Calculated properties

Nb2Te3 (No. 12), interstitial O by r²SCAN → binding energy (BE) of one additional O atom 1.89 eV, relaxation volume Ω_rel of an interstitial oxygen atom 89.1 Å3, ΔM_tot of the cell on adding one O atom -1.77 Bohr magnetons
MnPt5Sb (No. 123) by r²SCAN → rigidity modulus 73 GPa, Young modulus 194 GPa
ZrSbSe (No. 71) by r2SCAN+rVV10 → magnetic moment per atom 0.0 μB per atom
Mg15ZnW8O40 (No. 8) by r2SCANh → calculated band gap including spin-orbit coupling 3.67 eV, density ρ 5.54 g/cc, ΔE vs. competing phases 78 meV atom⁻¹
Pr2PtZn (P21/m) by r²SCAN (remark: 4f moments left out) → magnetic moment per atom 0.0 μB per atom
LiZn3Ga (No. 63) by r2SCAN+rVV10 → mean atomic volume 15 Å3/atom
Ca4Ti3SnSi4O20(11-2) slab (No. 2) by r²SCAN → surface formation energy 0.8 J/m^2
Mg16Sn15RuO48 (No. 146) by r2SCANh (remark: the magnetic order is undecided) → maximum on-site magnetic moment 1.17 Bohr magnetons, magnetization 0.03 T
SrSnO2 (No. 59) by r2SCAN+rVV10 → magnetic moment per atom 0.0 μB per atom
CsCl-type YMg by r²SCAN → magnetic moment per atom 0.0 μB per atom
YHf2In4 (No. 139) by r2SCAN+rVV10 → density ρ 9.27 g/cc, ΔE vs. competing phases 24 meV atom⁻¹, atomisation energy per atom 4.44 eV/atom, DOS(EF) 0.43 per eV per atom
ZrCu6Si2(111) slab (No. 123) by r²SCAN → surface formation energy 1.6 J/m^2
Ba2In (No. 62) by r²SCAN → formation enthalpy -0.4 eV/atom
Mg2ZnO3 (P-3m1) by HSE → calculated band gap 5.0 eV
LiCl(11-20) slab (No. 186) by r2SCAN+rVV10 → surface formation energy 0.3 J/m^2
Ca3Ni8In4 (No. 186) by GGA-PBEsol → rigidity modulus 38 GPa, Young modulus 100 GPa
Sc5Sb4Se (No. 71) by r2SCAN+rVV10 → density ρ 5.43 g/cc, ΔE vs. competing phases 9 meV atom⁻¹, atomisation energy per atom 4.77 eV/atom, DOS(EF) 0.26 per eV per atom
SrRh3Ga2(11-21) slab (No. 191) by RPA, on RPBE's structures → adsorption energy ΔE_ads of H at the random-phase approximation (RPA) level -0.67 eV
Hf5BN4 (No. 87), dilute Lu impurity by r²SCAN → E_sol(Lu_Hf) -0.60 eV, E_sol(Lu_Hf) at the solubility limit 0.26 eV, relaxation volume of Lu on the Hf site 2.5 Å3
Bi4SiSe7(10-13) slab (No. 164) by r2SCAN+D4 → surface formation energy 0.4 J/m^2
YNiAl2 (Cmcm) by GGA-PBEsol → mean atomic volume 17 Å3/atom
double perovskite Ba2MnWO6 by HSE → calculated direct gap Eg^dir 3.33 eV, density ρ 7.34 g/cc, ΔE vs. competing phases -45 meV atom⁻¹
LaGdO2 (No. 166) by HSE → mean atomic volume 16 Å3/atom
Rh7Ge (No. 225) by r²SCAN → rigidity modulus 131 GPa, Young modulus 338 GPa